DFT results

interstitial O at the (8 -9 1 12)/(3 2 -5 -18) asymmetric grain boundary (64°) of hcp Ru, MLFF-screened site, rank 82 out of 159 counting from the most stable, areal solute concentration 0.8 atoms/nm² / GGA-PBEsol (remark: not checked against measurements) / solute energy relative to that at its most favourable site in bulk Ru (negative values indicate a segregation tendency) -1.13 eV